DFT results

Crystal, Case, Method, Remark, Shortest Rh-Rh bond distance [Å], d_max(Rh–Rh) [Å], Surface–adsorbate Rh–O bond length [Å]
pristine Rh(111), "surface Rh atom (bonded to 9 Rh, and to O of the adsorbate; 0.1 Å above the adsorbate-free surface's top heavy atom; one of 2 alike) beside the adsorbed product of the step MoO2Cl2 → MoO2Cl* + Cl*, at a coverage of 1.01/nm²", r2SCAN+rVV10, the product may have lower forms, 2.65, 2.79, 2.10